First-principles data

OH-terminated amorphous Al2O3 (7.2 OH nm⁻²), reaction O-[C3H9Si]* + WOCl4 → O-WCl4(O[C3H9Si])* at a full inhibitor layer of (dimethylamino)trimethylsilane (bound by SiMe3(NMe2) + H* → SiC3H9* + C2H7N; 2.7 per nm²), supercell area 1.11 nm², p_gas = 10 Pa
functional: transition-state theory on HSE06-D3(BJ)//r2SCAN+rVV10
remark: not checked against measurements; one patch of a glass that a learned potential made; the product can fall back, so it assumes a further step that takes 1 s; the slab has a lower form; with estimated vibrations
log₁₀ of the net reaction rate per surface site (s⁻¹) at 250 °C, side reactions ignored: -10.0
log₁₀ of the net reaction rate per surface site (s⁻¹) at 400 °C, side reactions ignored: -8.1
log₁₀ of the net reaction rate per surface site (s⁻¹) at 550 °C, side reactions ignored: -8.2

OH-terminated amorphous HfO2 (6.7 OH nm⁻²), reaction O-H* + ZrCl4 → O-ZrCl3* + HCl at a full inhibitor layer of butanethiol (bound by BuSH + OH* → C4H9S* + H2O; 3.3 per nm²), less one molecule per cell,, 1.19 nm² supercell
functional: ωB97M-V//r2SCAN+rVV10
remark: not checked against measurements; an unconfirmed saddle; one patch of a glass that a learned potential made
apparent barrier (transition state vs. separated reactants): -0.75 eV
energy barrier with respect to the adsorbed state: 1.07 eV
transition-state destabilization by the inhibitor (positive if raised), inhibited minus uninhibited surface at their respective best sites: 0.91 eV

amorphous SiO2 with 4.1 OH per nm², MoO2Cl2 adsorbed on a full inhibitor layer of (dimethylamino)dimethyl(octyl)silane (bound by SiMe2(nOct)(NMe2) + H* → SiC10H23* + C2H7N; 2.8 per nm²), 1.45 nm² cell
functional: transition-state theory on rev-vdW-DF2//r2SCAN+rVV10
remark: not checked against measurements; one patch of a glass that a learned potential made; the slab has a lower form; with estimated vibrations
log10 of the molecular desorption rate constant in s⁻¹ at 250 °C: 12.2

bare Cu(111), dicarbonyl(cyclopentadienyl)cobalt adsorbed, 0.88 nm² cell, gas at 10 Pa
functional: transition-state theory on rev-vdW-DF2//r2SCAN+rVV10
remark: this method missed its lab check on desorption; a structure isn't fully relaxed
log10 of the equilibrium fractional coverage by the intact molecule at 250 °C, ignoring reactions: -5.3

clean (0001) facet of Ru, bis(N,N'-diisopropylacetamidinato)cobalt adsorbed, supercell area 1.57 nm², p_gas = 10 Pa
functional: transition-state theory on r2SCAN+rVV10
remark: the adsorbed molecule has a nearly broken bond
log10 of the equilibrium fractional coverage by the intact molecule at 250 °C, ignoring reactions: 0.0

bare TiN(100) surface, tricarbonyl(cycloheptatriene)molybdenum adsorbed on a full inhibitor layer of pyridine (bound by pyridine → C5H4N* + ½ H2; 4.5 per nm²), 1.78 nm² supercell
functional: rev-vdW-DF2//r2SCAN+rVV10
remark: not checked against measurements; its electronic state is in doubt
non-dissociative adsorption energy (negative if bound): -0.49 eV

amorphous MoO3 surface bearing 4.1 OH groups per square nanometer, a model of the native oxide on Mo metal, H2 adsorbed on a full inhibitor layer of butanethiol (bound by BuSH + OH* → C4H9S* + H2O; 4.1 per nm²), 1.46 nm² supercell
functional: transition-state theory on optB88-vdW//r2SCAN+rVV10
remark: r2SCAN+rVV10 missed its lab check on layers' densities and losses; one patch of a glass that a learned potential made
Arrhenius activation energy of molecular desorption at 250 °C: 0.01 eV
log10 of the molecular desorption rate constant in s⁻¹ at 150 °C: 12.6
log10 of the molecular desorption rate constant in s⁻¹ at 250 °C: 12.7
log10 of the molecular desorption rate constant in s⁻¹ at 350 °C: 12.7
log10 of the molecular desorption rate constant in s⁻¹ at 450 °C: 12.7

bare Co(0001), reaction C4H7O* + H2 → butanal + H* at a full inhibitor layer of butanal (bound by butanal → C4H7O* + ½ H2; 6.1 per nm²), 1.47 nm² cell
functional: RPBE//r2SCAN+rVV10
remark: r2SCAN+rVV10 missed its lab check on layers' densities and losses; the reference surface relaxed to a lower form; the surface rearranged as it relaxed
reaction energy to the fully separated products, referenced to the separated reactants: -2.25 eV
net reaction energy with reactants and products at infinite separation and the surface annealed: -2.12 eV

clean (110) facet of W, MoCl5 adsorbed on a full inhibitor layer of octylphosphonic acid (bound by OctPO3H2 → PC8H18O3* + ½ H2; 5.4 per nm²), 1.48 nm² supercell
functional: r2SCAN+rVV10
remark: the adsorbed precursor is ionized, so this holds only at about one per cell
minimum Cl(molecule)–H(inhibitor) distance: 2.68 Å
Mo height of the precursor above the pristine layer's top heavy atom: 1.4 Å
Bader net charge of the adsorbate: -0.56 e

bare Mo(110), reaction Ru(tmm)(CO)3 → Ru(tmm)(CO)2* + CO* (Ru(tmm)(CO)3 = tricarbonyl(trimethylenemethane)ruthenium) at a full inhibitor layer of acetic acid (bound by AcOH → C2H3O* + O* + ½ H2; 3.9 per nm²), less one molecule per cell,, 1.54 nm² cell, gas at 10 Pa
functional: transition-state theory on rev-vdW-DF2//r2SCAN+rVV10
remark: not checked against measurements; from a constrained structure, not a true saddle; the inhibitors move aside, over an unknown barrier; the top is only an upper limit; the top may be a constrained point on the way into the layer; with estimated vibrations
log10 of the forward rate constant from the adsorbed state (s⁻¹) at 250 °C: -0.9

amorphous WO3 with an OH density of 4.1 nm⁻², as a model of native W oxide, reaction Mo(MeCp)(CO)2(NO) → Mo(MeCp)(CO)(NO)* + CO (Mo(MeCp)(CO)2(NO) = dicarbonyl(methylcyclopentadienyl)(nitrosyl)molybdenum), 1.46 nm² supercell
functional: r2SCAN+rVV10
remark: this method missed its lab check on barriers; a lower path may exist; one patch of a glass that a learned potential made
energy barrier with respect to the adsorbed state: 1.41 eV
apparent barrier (transition state vs. separated reactants): 0.53 eV

Si(110):H with one Si–H bond per top-layer atom, reaction Si-H* + Hf(MeCp)2Me(OMe) → Si-Hf(MeCp)2(OMe)* + CH4 (Hf(MeCp)2Me(OMe) = methoxo(methyl)bis(methylcyclopentadienyl)hafnium), supercell area 1.25 nm², p_gas = 10 Pa
functional: transition-state theory on rev-vdW-DF2//r2SCAN+rVV10
remark: not checked against measurements
Arrhenius activation energy for product desorption into the gas phase at 250 °C: 0.06 eV
log10 of the first-order rate constant for desorption of the gaseous product in s⁻¹ at 250 °C: 12.6

hydroxylated hexagonal La2O3(0001) (10.0 OH/nm²), reaction Ru(EtCp)2 → Ru(EtCp)* + EtCp* (Ru(EtCp)2 = bis(ethylcyclopentadienyl)ruthenium), 1.20 nm² supercell
functional: optB88-vdW//r2SCAN+rVV10
remark: not checked against measurements; the slab has a lower form; the surface has many forms, and lower ones may exist
reaction energy from the separated reactants to the adsorbed products, with the surface annealed: 1.00 eV

wurtzite-type CoO(0001) surface with a bridging OH coverage of 5.7 nm⁻² (model of the native oxide of Co), reaction [C4H9O3P]* + Ru(tmm)(CO)3 → [C4H9O3P]Ru(tmm)(CO)2* + CO (Ru(tmm)(CO)3 = tricarbonyl(trimethylenemethane)ruthenium) at a full inhibitor layer of butylphosphonic acid (bound by BuPO3H2 → PC4H10O3* + H*; 2.8 per nm²), less one molecule per cell,, 1.40 nm² supercell
functional: HSE06-D3(BJ)//r2SCAN+rVV10
remark: not checked against measurements
reaction energy from the separated reactants to the adsorbed products: 0.54 eV
reaction energy to the fully separated products, referenced to the separated reactants: 0.65 eV

wurtzite-phase ZnO(0001) hydroxylated to a coverage of 5.6 bridge-bonded OH per nm², reaction O-H* + HfCl4 → O-HfCl3* + HCl at a full inhibitor layer of (dimethylamino)trimethylsilane (bound by SiMe3(NMe2) + H* → SiC3H9* + C2H7N; 2.8 per nm²), less one molecule per cell,, supercell area 1.44 nm², p_gas = 10 Pa
functional: transition-state theory on HSE06-D3(BJ)//r2SCAN+rVV10
remark: not checked against measurements; from a constrained structure, not a true saddle; the polar slab has an unscreened field; the products lie above the transition state; with estimated vibrations
Arrhenius activation energy of the surface reaction starting from the adsorbed state at 250 °C: 0.91 eV
log10 of the forward rate constant from the adsorbed state (s⁻¹) at 250 °C: 4.3
log10 of the reaction probability at 250 °C: 0.0

4H-SiC(0001) surface with one OH group bonded to each topmost Si, reaction O-H* + HfCp(NMe2)3 → O-Hf(C5H5)(NMe2)2* + HNMe2 (HfCp(NMe2)3 = (cyclopentadienyl)tris(dimethylamido)hafnium), 0.98 nm² supercell
functional: HSE06-D3(BJ)//r2SCAN+rVV10
remark: r2SCAN+rVV10 missed its lab check on barriers; a higher saddle may lie on the way; on the hexagonally stacked one of this polytype's two terraces
energy barrier with respect to the adsorbed state: 0.23 eV
apparent barrier (transition state vs. separated reactants): -0.58 eV